Computed values

When loss of I⁻ from gaseous SiHI2⁻ to give SiHI is calculated with ωB97M-V//ωB97X-D3(BJ) (remark: not checked against measurements), the ΔE_diss(0 K) is 1.69 eV.
When the gas-phase dissociation GaMe2(NEtMe)⁺ → GaMe2 + NEtMe⁺ (rearranged) is calculated with ωB97M-V//ωB97X-D3(BJ) (remark: not checked against measurements), the ΔE_diss(0 K) is 1.23 eV.
We ran ωB97M-V//ωB97X-D3(BJ) on the gas-phase dissociation InH2(OMe)⁻ → InH2⁻ + OCH3 (remark: not checked against measurements) and found that its ΔE_diss(0 K) is 2.61 eV.
We ran ωB97M-V//ωB97X-D3(BJ) on the gas-phase dissociation BFBr2⁺ → BFBr + Br⁺ (remark: not checked against measurements) and found that its ΔE_diss(0 K) is 5.33 eV.
We ran ωB97M-V//ωB97X-D3(BJ) on the gas-phase dissociation nPrCOOH⁺ (rearranged) → CH3CH2CHC(O)OH + H⁺ (parent molecule: butyric acid) (remark: not checked against measurements) and found that its ΔE_diss(0 K) is 8.08 eV.
We ran ωB97M-V//ωB97X-D3(BJ) on the gas-phase dissociation Ru(EtCp)Et(CO)2⁺ → Ru(EtCp)(CO)2⁺ (rearranged) + C2H5 (remark: not checked against measurements) and found that its ΔE_diss(0 K) is 1.28 eV.
We ran ωB97M-V//ωB97X-D3(BJ) on the gas-phase dissociation MoCl2Br3⁺ → MoClBr3⁺ + Cl (remark: not checked against measurements; a ground state's spin is unsure) and found that its ΔE_diss(0 K) is 1.14 eV.
We ran ωB97M-V//ωB97X-D3(BJ) on the gas-phase dissociation MgCpBr⁺ → MgCp⁺ + Br (remark: not checked against measurements) and found that its ΔE_diss(0 K) is 1.96 eV.
When the gas-phase dissociation SiF3(StBu)⁻ (in loosely held pieces) → SiF2(StBu) + F⁻ is calculated with ωB97M-V//ωB97X-D3(BJ) (remark: not checked against measurements), the ΔE_diss(0 K) is 4.48 eV.
We ran ωB97M-V//ωB97X-D3(BJ) on the fragmentation of gaseous AsCl2(SH)⁺ to AsCl(SH)⁺ and a neutral Cl atom (remark: not checked against measurements) and found that its ΔE_diss(0 K) is 1.38 eV.
We ran ωB97M-V//ωB97X-D3(BJ) on the gas-phase dissociation ZnMe(GeH3)⁻ → Zn(GeH3)⁻ + CH3 (remark: not checked against measurements) and found that its ΔE_diss(0 K) is 1.52 eV.
We ran ωB97M-V//ωB97X-D3(BJ) on the gas-phase dissociation GeCl4(NHMe2)⁺ (in loosely held pieces) → GeCl3(NHMe2) + Cl⁺ (remark: not checked against measurements) and found that its ΔE_diss(0 K) is 8.10 eV.
We ran ωB97M-V//ωB97X-D3(BJ) on the gas-phase dissociation HfCl3(NHMe)⁺ → HfCl2(NHMe)⁺ + Cl (remark: not checked against measurements) and found that its ΔE_diss(0 K) is 3.18 eV.
When the gas-phase dissociation ZrCpF2⁺ → ZrF2 + Cp⁺ is calculated with ωB97M-V//ωB97X-D3(BJ) (remark: not checked against measurements; a ground state's spin is unsure), the ΔE_diss(0 K) is 6.25 eV.
We ran ωB97M-V//ωB97X-D3(BJ) on the gas-phase reaction GeI3⁻ → GeI2⁻ + I (remark: not checked against measurements) and found that its ΔE_diss(0 K) is 2.87 eV.
When the gas-phase dissociation Rh(Me-amd)(C2H4)⁻ → Rh(C2H4) + Me-amd⁻ (Me-amd: N,N'-dimethylacetamidinato) is calculated with ωB97M-V//ωB97X-D3(BJ) (remark: not checked against measurements), the ΔE_diss(0 K) is 2.13 eV.
We ran ωB97M-V//ωB97X-D3(BJ) on the gas-phase dissociation GaMe2(O2CH)⁺ → GaMe2⁺ + O2CH (remark: not checked against measurements) and found that its ΔE_diss(0 K) is 1.76 eV.
We ran ωB97M-V//ωB97X-D3(BJ) on loss of H⁻ from gaseous HfH⁻ leaving a neutral Hf atom (remark: not checked against measurements; an atom's spin-orbit lowering may be too small) and found that its ΔE_diss(0 K) is 2.21 eV.
We ran ωB97M-V//ωB97X-D3(BJ) on the gas-phase dissociation CF3CF=CH2⁻ → CF3CCH2 + F⁻ (parent molecule: 2,3,3,3-tetrafluoropropene) (remark: not checked against measurements; the ion is at best metastable) and found that its ΔE_diss(0 K) is 1.60 eV.
We ran ωB97M-V//ωB97X-D3(BJ) on the gas-phase dissociation TaH⁻ → Ta + H⁻ (remark: not checked against measurements; an atom's spin-orbit lowering may be too small) and found that its ΔE_diss(0 K) is 2.27 eV.
We ran ωB97M-V//ωB97X-D3(BJ) on the gas-phase dissociation cod⁺ → C8H11⁺ (SMILES [CH]1/C=C\CC/C=C\C1) + H (parent molecule: 1,5-cyclooctadiene) (remark: not checked against measurements) and found that its ΔE_diss(0 K) is 1.82 eV.
We ran ωB97M-V//ωB97X-D3(BJ) on loss of I⁻ from gaseous AlBr2I⁻ to give AlBr2 (remark: not checked against measurements) and found that its ΔE_diss(0 K) is 1.98 eV.
When the gas-phase dissociation IrMe(CO)3⁺ → IrMe(CO)2 + CO⁺ is calculated with ωB97M-V//ωB97X-D3(BJ) (remark: not checked against measurements), the ΔE_diss(0 K) is 7.79 eV.
When the gas-phase dissociation MgH(NHMe)⁺ → Mg(NHMe) + H⁺ is calculated with ωB97M-V//ωB97X-D3(BJ) (remark: not checked against measurements), the ΔE_diss(0 K) is 8.81 eV.
We ran ωB97M-V//ωB97X-D3(BJ) on the gas-phase dissociation As(NMe2)3⁺ → As(NMe2)2 + NMe2⁺ (remark: not checked against measurements; a ground state's spin is unsure; the ion is taken intact, though it has a lower isomer) and found that its ΔE_diss(0 K) is 3.99 eV.
We ran ωB97M-V//ωB97X-D3(BJ) on the gas-phase dissociation CF2CFCF2⁺ → CF2CFCF + F⁺ (parent molecule: pentafluoroallyl radical) (remark: not checked against measurements) and found that its ΔE_diss(0 K) is 14.01 eV.
When the gas-phase dissociation Si(NEt2)(OMe)2⁺ → Si(OMe)2⁺ + NEt2 is calculated with ωB97M-V//ωB97X-D3(BJ) (remark: not checked against measurements), the ΔE_diss(0 K) is 4.94 eV.
We ran ωB97M-V//ωB97X-D3(BJ) on the gas-phase reaction RuF2(CO)⁻ → RuF(CO)⁻ + F (remark: not checked against measurements) and found that its ΔE_diss(0 K) is 4.80 eV.
When the gas-phase dissociation PH2(NCO)⁻ (in loosely held pieces) → PH(NCO) + H⁻ is calculated with ωB97M-V//ωB97X-D3(BJ) (remark: not checked against measurements), the ΔE_diss(0 K) is 2.70 eV.
When the gas-phase dissociation SnCp2⁻ (rearranged) → SnCp⁻ (rearranged) + Cp is calculated with ωB97M-V//ωB97X-D3(BJ) (remark: not checked against measurements), the ΔE_diss(0 K) is 2.29 eV.
We ran ωB97M-V//ωB97X-D3(BJ) on the gas-phase dissociation GaPhCl2⁻ → GaCl2⁻ + Ph (remark: not checked against measurements) and found that its ΔE_diss(0 K) is 1.83 eV.
When the gas-phase dissociation Rh(EtCp)(cod)⁺ → Rh(EtCp) + cod⁺ (cod: 1,5-cyclooctadiene) is calculated with ωB97M-V//ωB97X-D3(BJ) (remark: not checked against measurements), the ΔE_diss(0 K) is 5.64 eV.